Calculated properties

At the HISS level, O-site C near the a-HfO2/a-In2O3 interface (2.3 Å into the a-In2O3 from interface 1) (remark: one site in one model; one charge is only metastable; the glass itself may hold the carrier; includes a wider rearrangement of the stack; a lower state of another sort isn't counted; an unsure charge correction; the same calculation in HSE06 missed its lab check) shows a (+6/+4) charge transition level above the VBM of amorphous In2O3 of 3.31 eV.